Computed values

a-InGaZnO (In:Ga:Zn = 2:1:1), O atom (neighbours Zn at 1.98 Å (which has 4 O), In at 2.11 Å (6 O), In at 2.18 Å (6 O), In at 2.19 Å (5 O); 2.28 Å from the defect) at an O vacancy (charge +2; the missing O was bonded to 3 In and 1 Zn; nearest metals In at 2.2 Å, In at 2.4 Å, In at 2.4 Å, Zn at 2.9 Å and Ga at 3.5 Å); HSE06 ΔSCF on r2SCAN geometries (remark: not checked against measurements; a learned potential made the glass; includes a lasting rearrangement of the glass; without the cell's charged background, about 0.2 eV higher per unit of positive charge); core-level O 1s binding-energy shift (relative to its element's mean in the defect-free film): 0.16 eV
amorphous HfO2/amorphous InGaZn4O7 heterostructure, O atom (bonded to 1 Ga at 1.86 Å, 2 Zn at 1.99 to 2.11 Å and 1 Hf at 2.31 Å; 2.9 Å from the defect's centre; 0.8 Å into the amorphous InGaZn4O7 from the interface) at an O vacancy with 2 N in place of 2 O beside it (charge +2; 0.8 Å into the amorphous InGaZn4O7 from the interface) in a stack; HSE06 ΔSCF (remark: atoms' shifts narrowly missed their lab check; one small model of the interface; includes a wider rearrangement of the stack; atoms move off their sites); core-level O 1s binding-energy shift (relative to the same atom without the defect): -0.14 eV
hydroxylated monoclinic HfO2(001), with 7.6 bridging OH per nm², O atom (in C4H13HfN2O; bonded to H and Hf, and to Hf of the surface) of the adsorbed product of the step O-Hf(NMe2)3* + H2O → O-Hf(NMe2)2(OH)* + HNMe2 (earlier: Hf(NMe2)4 binds at O-H and loses NMe2 as HNMe2), coverage 0.95 per nm²; r2SCAN ΔSCF on r2SCAN+rVV10 geometries (remark: not checked against measurements; the product may have lower forms); core-level O 1s binding-energy shift (relative to O bonded to 2 H in gaseous H2O): -2.97 eV; initial-state part of the O 1s shift (relative to O bonded to 2 H in gaseous H2O): 0.24 eV; final-state (screening) part of the O 1s shift (relative to O bonded to 2 H in gaseous H2O): -3.21 eV
a-InGaZnO (In:Ga:Zn = 10:1:1), O atom (neighbours In at 2.00 Å (which has 5 O), In at 2.09 Å (5 O), In at 2.12 Å (6 O)), quenched structure 7, no defects; LAK ΔSCF on r2SCAN geometries (remark: not checked against measurements; a learned potential made the glass); core-level O 1s binding-energy shift (relative to its element's mean in the defect-free film): -0.23 eV
amorphous In-Zn-O with In:Zn = 1:3, O atom (of a hydroxyl; neighbours Zn at 2.07 Å (which has 5 O), Zn at 2.17 Å (4 O), In at 2.21 Å (5 O); H at 0.982 Å; 0.98 Å from the defect) at interstitial H (charge -1; as a hydroxyl; nearest metals In at 2.4 Å, In at 2.5 Å, Zn at 2.6 Å, Zn at 2.8 Å and In at 3.0 Å); LAK ΔSCF on r2SCAN geometries (remark: a learned potential made the glass; it may ionize in a larger cell; metals trap two of the electrons, and in HSE06 such forms are almost never as stable as charge +1; without the cell's charged background, about 0.2 eV higher per unit of positive charge); core-level O 1s binding-energy shift (relative to its element's mean in the defect-free film): 1.17 eV
InGaZnO4 (amorphous, low density, 5.24 g/cm³), O atom (neighbours Ga at 1.82 Å (which has 4 O), In at 2.16 Å (5 O), In at 2.19 Å (6 O); 3.47 Å from the defect) at an O vacancy with one H 2.3 Å away (charge +1; as H on metal; the missing O was bonded to 1 In, 1 Ga and 1 Zn; the metals nearest to the vacant site are In at 2.1 Å, Zn at 2.4 Å, Ga at 3.3 Å, In at 3.5 Å and Zn at 3.7 Å); HSE06 ΔSCF on r2SCAN geometries (remark: not checked against measurements; a learned potential made the glass; includes a lasting rearrangement of the glass; without the cell's charged background, about 0.2 eV higher per unit of positive charge); core-level O 1s binding-energy shift (relative to its element's mean in the defect-free film): -0.35 eV